Calculations on Be incorporated on the Ga sublattice adjacent to P incorporated on the N sublattice in alpha-gallium mononitride (charge +1, C1 symmetry, local vibrational mode: the 2nd highest of 8) with r²SCAN yield a share of the mode's kinetic energy (on the defect's Be) of 0.58, a share of the mode's kinetic energy (on an N 1.73 Å from the defect's Be) of 0.10, a share of the mode's kinetic energy (on an N 1.68 Å from the defect's Be, the higher in share of 2 such) of 0.07, a share of the mode's kinetic energy (on an N 1.68 Å from the defect's Be, the lower in share of 2 such) of 0.05 and an angle of the motion from the c axis (for the defect's Be) of 53 degrees.
Calculations on N on Ge's site next to Sn on Ge's site in diamond-cubic Ge (Fd-3m) (at the measured lattice, charge +1, C3v symmetry, local vibrational mode: the highest of 2) with r²SCAN yield a share of the mode's kinetic energy (on the defect's N) of 0.93 and an angle of the motion from a ⟨111⟩ direction (for the defect's N) of 3 degrees.
With r²SCAN, we obtain for Si on Hf's site next to Si on Hf's site in HfO2 (Pca21) (charge -2, C1 symmetry, local vibrational mode: the 3rd highest of 7) a share of the mode's kinetic energy (on the defect's Si with the shorter distance to its nearest O) of 0.04 and a share of the mode's kinetic energy (on an O 1.68 Å from the defect's Si) of 0.03.
With r²SCAN, we obtain for P incorporated on the Ge sublattice in alpha-quartz germanium oxide (No. 152) (charge +1, C2 symmetry, local vibrational mode: the 8th highest of 9, in a phonon gap) a share of the mode's kinetic energy (on an O 1.54 Å from the defect's P, the highest in share of 4 such) of 0.26, a share of the mode's kinetic energy (on an O 1.54 Å from the defect's P, the 2nd highest in share of 4 such) of 0.22, a share of the mode's kinetic energy (on the defect's P) of 0.12, a share of the mode's kinetic energy (on an O 1.54 Å from the defect's P, the 3rd highest in share of 4 such) of 0.10 and a share of the mode's kinetic energy (on an O 1.54 Å from the defect's P, the 4th highest in share of 4 such) of 0.08.
Calculations on Ag incorporated on the Zn sublattice adjacent to Al incorporated on the Zn sublattice in B4 zinc monoxide (charge 0, C1 symmetry, local vibrational mode: the 7th highest of 8, in a phonon gap) with r²SCAN yield a share of the mode's kinetic energy (on the defect's Al) of 0.30, a share of the mode's kinetic energy (on an O 1.80 Å from the defect's Al) of 0.14, a share of the mode's kinetic energy (on an O 1.79 Å from the defect's Al, the higher in share of 2 such) of 0.10, a share of the mode's kinetic energy (on a nearby Zn) of 0.07, a share of the mode's kinetic energy (on an O 1.79 Å from the defect's Al, the lower in share of 2 such) of 0.06 and a share of the mode's kinetic energy (on an O 1.75 Å from the defect's Al) of 0.03.
With r²SCAN, we obtain for Be incorporated on the In sublattice adjacent to O incorporated on the P sublattice in zinc-blende indium monophosphide (No. 216) (charge +2, Cs symmetry, local vibrational mode: the 5th highest of 8 found about its light atoms) a share of the mode's kinetic energy (on a nearby In, the lower in share of 2 such) of 0.02.
Calculations on Al incorporated on the In sublattice adjacent to Mo incorporated on the In sublattice in bixbyite indium sesquioxide (charge +3, C1 symmetry, local vibrational mode: the 3rd highest of 3 found about its light atoms, mostly of atoms other than the defect's Al, in a phonon gap) with r²SCAN (remark: the structure may be metastable in r2SCAN; further local modes may be missing; may lie within the host's longitudinal optical band) yield a share of the mode's kinetic energy (on an O 1.86 Å from the defect's Al) of 0.10, a share of the mode's kinetic energy (on an O 1.98 Å from the defect's Al) of 0.10, a share of the mode's kinetic energy (on an O 1.96 Å from the defect's Al) of 0.09, a share of the mode's kinetic energy (on a nearby O) of 0.07, a share of the mode's kinetic energy (on an O 1.94 Å from the defect's Al) of 0.06 and a share of the mode's kinetic energy (on an O 1.95 Å from the defect's Al) of 0.05.
With r²SCAN, we obtain for B incorporated on the Ga sublattice adjacent to Zn incorporated on the Ga sublattice in zinc-blende gallium monoarsenide (No. 216) (charge -1, Cs symmetry, local vibrational mode: the 3rd highest of 3) a share of the mode's kinetic energy (on the defect's B) of 0.94, a share of the mode's kinetic energy (on an As 2.19 Å from the defect's B, the higher in share of 2 such) of 0.02, a share of the mode's kinetic energy (on an As 2.19 Å from the defect's B, the lower in share of 2 such) of 0.02 and an angle of the motion from a ⟨110⟩ direction (for the defect's B) of 0 degrees.
With r²SCAN, we obtain for Be incorporated on the Al sublattice adjacent to an As-site vacancy in zinc-blende aluminium arsenide (No. 216) (charge +2, C3v symmetry, local vibrational mode: the 2nd highest of 2 found about its light atoms, in a phonon gap) a share of the mode's kinetic energy (on the defect's Be) of 0.80 and an angle of the motion from a ⟨111⟩ direction (for the defect's Be) of 0 degrees.
Calculations on Hf incorporated on the La sublattice adjacent to the O self-interstitial in hexagonal lanthanum(III) oxide (charge -1, C3 but nearly C3v symmetry, local vibrational mode: the highest of 4, an asymmetric Hf-O-O stretch) with r²SCAN (remark: the structure may be metastable in r2SCAN) yield a share of the mode's kinetic energy (on the defect's O) of 0.67, a share of the mode's kinetic energy (on an O 2.43 Å from the defect's O) of 0.11, a share of the mode's kinetic energy (on an O 2.98 Å from the defect's O) of 0.05, a share of the mode's kinetic energy (on an O 2.99 Å from the defect's O) of 0.05, a share of the mode's kinetic energy (on an O 3.02 Å from the defect's O) of 0.05 and an angle of the motion from the c axis (for the defect's O) of 0 degrees.
With r²SCAN, we obtain for a C-on-Si antisite defect adjacent to a Si-site vacancy in 3C-carborundum (3C polytype, charge -1, Cs symmetry, local vibrational mode: the 3rd highest of 3, mostly of atoms other than the defect's C, in a phonon gap) a share of the mode's kinetic energy (on a C 1.69 Å from the defect's C, the highest in share of 3 such) of 0.56, a share of the mode's kinetic energy (on the defect's C) of 0.08, a share of the mode's kinetic energy (on a C 1.69 Å from the defect's C, the 2nd highest in share of 3 such) of 0.05 and a share of the mode's kinetic energy (on a C 1.69 Å from the defect's C, the 3rd highest in share of 3 such) of 0.04.
With r²SCAN, we obtain for Y on Al's site next to interstitial H in wurtzite AlN (P63mc) (charge +1, Cs symmetry, local vibrational mode: the 2nd highest of 4, a bend or wag of H across its bond to N) a share of the mode's kinetic energy (on the defect's H) of 0.89, a share of the mode's kinetic energy (on an N 1.02 Å from the defect's H) of 0.02 and an angle of the motion from the c axis (for the defect's H) of 19 degrees.